Calculated properties

## Mg$_{10}$N(150) slab (#12)
r2SCAN results
surface energy: 0.71 J/m²

## DyNbB$_{4}$(10$\bar{1}$3) slab (#191)
PBEsol results
surface energy: 2.94 J/m²

## stannite Ag$_{2}$ZnSiSe$_{4}$(101) slab
r2SCAN results
surface energy: 0.33 J/m²

## lead zirconium oxide(01$\bar{1}$2) slab (#160)
r2SCAN results
remark: may be polar
surface energy: 1.15 J/m²

## Cs3In5F12 (Im-3m), (110) surface
r2SCAN+rVV10 results
remark: perhaps lowered by a distortion
surface energy: 0.01 J/m²

## Sr$_{3}$Mg$_{2}$CdZn$_{3}$Sb$_{6}$(102) slab (#62)
r2SCAN results
surface energy: 0.49 J/m²

## Ba$_{2}$LaAs$_{2}$Cl(01$\bar{1}$3) slab (#164)
r2SCAN results
surface energy: 0.43 J/m²

## zinc blende boron monophosphide(111) slab
r2SCAN+rVV10 results
remark: may be polar
surface energy: 2.94 J/m²

## Ni$_{15}$Zn$_{4}$As(100) slab (#123)
r2SCAN results
surface energy: 2.11 J/m²

## TiNiPt$_{2}$(111) slab (#123), NSP calculation
r2SCAN results
surface energy: 2.00 J/m²

## MgSi10C10 (P3m1), (11-20) surface
r2SCAN results
surface energy: 2.78 J/m²

## Ta$_{3}$Cu(210) slab (#223)
r2SCAN results
surface energy: 2.57 J/m²

## La9Bi7O16Se8 (Amm2), (001) surface
r2SCAN results
surface energy: 0.78 J/m²

## Cs$_{4}$Dy$_{3}$BiSe$_{2}$S$_{6}$(02$\bar{2}$1) slab (#166)
r2SCAN results
surface energy: 0.43 J/m²

## ZnAs$_{2}$Cl$_{2}$(11$\bar{2}$6) slab (#166)
r2SCAN+rVV10 results
surface energy: 0.52 J/m²

## Mo$_{5}$Ru(11$\bar{2}$1) slab (#164)
r2SCAN+rVV10 results
surface energy: 3.33 J/m²